Calculated properties

* hydrogenated amorphous silicon carbonitride (SiCN:H) with 39% H (modelled as Si36N22C28H54), reaction Si-N + H2O → Si-OH + H-N of one molecule with one Si-N bond, at one 1.79 Å bond picked for a low product, with the attacked Si bonded to 4 N, and the leaving N to 3 Si at angles of 112° and 127° to the bond: PBE0-D3(BJ) on r2SCAN+rVV10 geometries (remark: the glass is a bond-switching model) computed zone-center band gap of the bare supercell before adding the molecule 5.46 eV, computed Γ-point band gap of the supercell in the pre-reaction complex 5.34 eV, computed HOMO–LUMO gap of the transition-state cell at Γ 5.47 eV, computed Eg(Γ) of the product cell 5.45 eV
* a-SiOCN containing 11 at.% H (Si40O40N18C10H14 cell), reaction Si-O + NH3 → Si-NH2 + H-O of one molecule with one Si-O bond, at one 1.62 Å bond picked as typical, with the attacked Si bonded to 3 O and 1 N, and the leaving O to 2 Si at an angle of 120° to the bond: PBE0-D3(BJ) on r2SCAN+rVV10 geometries (remark: the glass is a bond-switching model; the attacked bond doesn't fully break) computed HOMO–LUMO gap of the transition-state cell at Γ 6.22 eV, computed Eg(Γ) of the product cell 6.42 eV
* a-Al2O3, reaction Al-O + HBr → Al-Br + H-O of one molecule with one Al-O bond, at one 1.72 Å bond picked for a low product, with the attacked Al bonded to 4 O, and the leaving O to 3 Al at angles of 127° and 148° to the bond: PBE0-D3(BJ) on r2SCAN+rVV10 geometries (remark: a learned potential made the glass; the molecule falls apart with no barrier; the attacked bond doesn't fully break) computed Eg(Γ) of the product cell 5.80 eV